compound	space group	case	functional	remark	result
UAu₂Ge₂	I4/mmm	-	SevenNet-0 (machine-learned potential)	not the ground state	enthalpy of formation -0.13 eV per atom
In₃BP₄	R3̄m	at 6 GPa	MACE-MPA-0 (machine-learned potential)	-	volume 17.4 Å³ per atom
NaCd₂InS₄	I4̄2m	-	DFT-PBEsol	-	softest optical mode frequency at q = 0 (negative if unstable) 61.04 1/cm
Ge₅Si₇C₄	Pm	at 20 GPa	DFT-HSE06	-	near-Fermi-level density of states (DOS, window half-width ≈ 0.4 eV) 0.079 states/eV per atom
LiIr₂NaO₆	R3	-	MACE-MPA-0 (machine-learned potential)	-	softest optical mode frequency at q = 0 (negative if unstable) 119.2 1/cm
SrCu₂SiS₄	P4̄2c	-	DFT-r2SCAN	-	volume 21.2 Å³ per atom
MgAl2O4	R3m	-3.6% uniaxial strain along [11-20], other dimensions held	DFT-r2SCAN	-	strain energy Es 15.26 meV atom⁻¹; stress along the uniaxial loading direction (positive for tension) -14.84 GPa
HfCr₆P₄	P6̄m2	-	DFT-r2SCAN	-	near-Fermi-level density of states (DOS, window half-width ≈ 0.4 eV) 0.956 states/eV per atom; Hill-averaged shear modulus GH 96.73 GPa; polycrystalline Young's modulus (Hill) 254.9 GPa; stiffness matrix element C11 357.3 GPa; stiffness matrix element C12 200.4 GPa; stiffness matrix element C13 172.3 GPa